Within r2SCAN with semicore states, a Ga atom (bonded to 5 O at 1.89 to 1.98 Å) in a-InGaO (In:Ga = 1:5) (defect-free, melt-quenched sample 4) (remark: such values missed their lab check; a learned potential made the glass) is found to have a ⁷¹Ga quadrupole coupling C_Q (eQV_zz/h) of 28.4 MHz.
Within r2SCAN, a Ga atom (bonded to 4 O; 2.68 Å from the defect) at an O vacancy (charge +2; the missing O was bonded to 3 Ga; nearest metals Ga at 2.0 Å, Ga at 2.1 Å, Ga at 2.7 Å, Ga at 2.7 Å and Zn at 3.2 Å) in a-GaZnO (Ga:Zn = 5:1) (remark: such values missed their lab check; a learned potential made the glass) is found to have a ⁷¹Ga quadrupole coupling C_Q (eQV_zz/h) of 13.3 MHz and an asymmetry parameter η of the electric field gradient tensor of 0.28.